DFT results

DFT-r2SCAN predicts that a free-standing 2D crystal of ordered MoS0.5Se1.5 has a frequency of the lowest Γ-point optical mode (negative values denote imaginary frequencies) of 116.7 cm-1. DFT-PBEsol predicts that TiWRh2 in P4/mmm (-0.8% biaxial strain in the (001) plane) has a strain perpendicular to the (001) plane of 0.735 %. DFT-PBE predicts that orthorhombic ScFeB4 in Pbam, no. 55 has a length of lattice vector a of 5.766 Å, a unit-cell parameter b of 11.14 Å and a lattice parameter c of 3.227 Å. DFT (LDA) predicts that rhombohedral ordered AlAs0.5Sb0.5 in R3m, no. 160 (-1% biaxial strain parallel to (11-20)) has a ΔE vs. the undeformed cell of 2.099 meV per atom and an average in-plane normal stress (+ tensile, − compressive) of -1.335 GPa. DFT-PBE predicts that a free-standing 2D crystal of Ge2NCl has a conduction band minimum below the vacuum level of 4.04 eV. DFT-PBE gives monoclinic Ti2V2Si3Pd in Pm, no. 6 (under uniaxial strain of -1% in the [001] direction) a cell volume per atom of 14.7 Å^3/atom. r2SCAN+rVV10 predicts that orthorhombic GaB2Sb2P in Amm2, no. 38 has a cell volume per atom of 23.1 Å^3/atom. r2SCAN+rVV10 predicts that rhombohedral tin dioxide (SnO2) in R32, no. 155 has a computed lowest direct bandgap of 2.546 eV. Measurements on SnO2 (rutile, P42/mnm) find a band gap of 3.5 eV. PET-OMat-S (machine-learned potential) gives tetragonal NaHgCl2 in P4/mmm, no. 123 a bulk modulus B of 27 GPa. DFT-PBEsol gives orthorhombic SrNbO3 in Imma, no. 74 a ρ of 5.877 g/cm3, an average nearest-neighbour interatomic distance of 2.137 Å, a length of lattice vector a of 5.668 Å, a unit-cell parameter b of 8.003 Å, a lattice parameter c of 5.693 Å and a mean Nb-site bond distance (CN = 6) of 2.015 Å. DFT-PBE predicts that orthorhombic ErHo2FeB7 in Cmcm, no. 63 has an E_form of -0.63 eV/atom. MS2 gives tetragonal RhCuAl4 in P4/mmm, no. 123 a mean density of states in a window of roughly ±0.2 eV centred on EF of 0.449 states/eV per atom. SevenNet-0 (machine-learned potential) predicts that trigonal zinc sulfide (ZnS) in P3m1, no. 156 (ε = -3.6% along [0001], all other strain components zero) has a ΔE vs. the undeformed cell of 10.52 meV per atom and a σ (uniaxial, tension positive) of -4.653 GPa. r2SCAN+D3(BJ) predicts that tetragonal AgScO2 in P4/mmm, no. 123 has a ρ of 5.530 g/cm3, an average nearest-neighbour interatomic distance of 2.166 Å, a length of lattice vector a of 4.014 Å, a lattice parameter c of 3.445 Å and a mean Sc-site bond distance (CN = 4) of 2.007 Å. DFT-PBE gives wurtzite AlSb in P63mc (started as Cmc21) a relative energy (rocksalt phase = 0) of -207.2 meV per atom. DFT-r2SCAN predicts that tetragonal ordered Ta0.5Nb0.5C in P4/mmm, no. 123 (at a pressure of 2.5 GPa) has a volume change of -0.755 %. DFT-PBE predicts that monoclinic Mg2TiSn3O10 in Cm, no. 8 (+2.25% biaxial strain parallel to (001)) (remark: doubtful) has a hole effective mass (harmonic mean over directions) of 2.363 m₀. rev-vdW-DF2 gives hexagonal B2NP in P-6m2, no. 187 a c13 of 3.10 GPa, a c33 of 34.58 GPa and a c44 of 10.61 GPa. BLYP+D3(BJ) predicts that monoclinic ordered In0.5Ga0.25Al0.25N in Cm, no. 8 (under uniaxial strain of +1% in the [100] direction) has a computed lowest direct bandgap of 0.870 eV. DFT-PBE gives W4Mn2B in Fd-3m a maximum local spin moment of 1.450 μ_B. r2SCAN+rVV10 gives hexagonal ReSeO6 in P6/mmm, no. 191 a computed E_gap of 0.00 eV. PW91 gives cubic BaSrHfSnO6 in F-43m, no. 216 (remark: doubtful: it includes the strain energy of another functional's geometry) an E_form of -2.96 eV/atom. PW91 gives MgCdZnS3 in P3m1 a me* of 0.25 m₀. DFT-PBE gives a free-standing 2D crystal of lead iodide (PbI2) (biaxial strain ε∥ = +2%) a ΔE vs. the undeformed cell of 2.580 meV per atom and a mean in-plane 2D stress (positive = tensile) of 0.334 N/m.